Simulation summary

NiAg2Mn2O6 [R3], at 6 GPa; HSE06; change in volume -4.267 %
hexagonal Sc₃GeN₂ [P6₃/mmc], pressure: 1.5 GPa; r2SCAN; change in volume -0.997 %